Q: What does transition-state theory on rev-vdW-DF2//r²SCAN+rVV10 give for tetrakis(dimethylamido)hafnium adsorbed on a full inhibitor layer of butyltrihydroxysilane (bound by Si(nBu)(OH)3 + H* → SiC4H11O2* + H2O; 2.8 per nm²), less one molecule per cell, on OH-terminated amorphous SiO₂ (4.1 OH nm⁻²) (lateral cell area: 1.45 nm²) (remark: not checked against measurements; a better pose may have been missed; one patch of a glass that a learned potential made; the slab has a lower form; with estimated vibrations)?
A: The log10 of the rate constant of molecular desorption in s⁻¹ (150 °C) is 12.6.

Task: estimate the transition-state theory on optB88-vdW//r²SCAN+rVV10 result for bis(tert-butylimido)bis(dimethylamido)molybdenum adsorbed on a full inhibitor layer of butanethiol (bound by BuSH → C4H9S* + ½ H2; 5.6 per nm²), less one molecule per cell, on bare TiN(100) (1.78 nm² cell) (remark: not checked against measurements; its electronic state is in doubt; the reference layer relaxed to a lower form; with estimated vibrations).
Answer: log10 of the rate constant of molecular desorption in s⁻¹ (150 °C) 9.3, log10 of the rate constant of molecular desorption in s⁻¹ (250 °C) 11.3 and log10 of the rate constant of molecular desorption in s⁻¹ (350 °C) 12.6

Q: What does transition-state theory on r²SCAN+rVV10 give for tetrakis(dimethylamido)hafnium adsorbed on a full inhibitor layer of methanethiol (bound by MeSH → CH3S* + ½ H2; 6.3 per nm²) on clean Ru(0001) surface (lateral cell area: 1.57 nm²) (remark: not checked against measurements; with estimated vibrations)?
A: The log10 of the rate constant of molecular desorption in s⁻¹ (150 °C) is 11.8.

Q: What does transition-state theory on r²SCAN+rVV10 give for an inhibitor layer of 1,3-diisopropylimidazol-2-ylidene (bound by IiPr → IiPr*) on clean Cu(111) surface (lateral cell area 1.48 nm², 0.7 molecules per square nanometre) (remark: this method missed its lab check on layers' densities and losses)?
A: The log10 of the rate constant of molecular desorption in s⁻¹ (150 °C) is -8.6, the log10 of the rate constant of molecular desorption in s⁻¹ (250 °C) is -3.5, the log10 of the rate constant of molecular desorption in s⁻¹ (350 °C) is -0.1 and the log10 of the rate constant of molecular desorption in s⁻¹ (450 °C) is 2.4.

Q: What does transition-state theory on ωB97M-V//r²SCAN+rVV10 give for trimethylgallium adsorbed on a full inhibitor layer of aniline (bound by aniline + OH* → C6H6N* + H2O; 4.5 per nm²) on OH-terminated amorphous Al₂O₃ (7.2 OH nm⁻²) (lateral cell area: 1.11 nm²) (remark: not checked against measurements; one patch of a glass that a learned potential made; the slab has a lower form; with estimated vibrations)?
A: The log10 of the rate constant of molecular desorption in s⁻¹ (150 °C) is 12.0 and the log10 of the rate constant of molecular desorption in s⁻¹ (250 °C) is 12.8.

Task: estimate the transition-state theory on r²SCAN+rVV10 result for Mo(CO)6 adsorbed on a full inhibitor layer of benzotriazole (bound by benzotriazole → C6H5N3*; 2.0 per nm²) on clean W(110) surface (lateral cell area: 1.48 nm²) (remark: not checked against measurements; with estimated vibrations).
Answer: log10 of the rate constant of molecular desorption in s⁻¹ (150 °C) 11.9

Task: estimate the transition-state theory on HSE06-D3(BJ)//r²SCAN+rVV10 result for HfCl4 adsorbed on a full inhibitor layer of 2,2,6,6-tetramethyl-3,5-heptanedione (enol) (bound by Hthd + NH2* → C11H19O2* + NH3; 1.7 per nm²) on amorphous Si₃N₄ film surface with NH₂ and NH site densities of 4.3 and 4.3 nm⁻², respectively (lateral cell area: 1.16 nm²) (remark: not checked against measurements; one patch of a glass that a learned potential made; the slab has a lower form; with estimated vibrations).
Answer: log10 of the rate constant of molecular desorption in s⁻¹ (150 °C) 11.9 and log10 of the rate constant of molecular desorption in s⁻¹ (250 °C) 12.8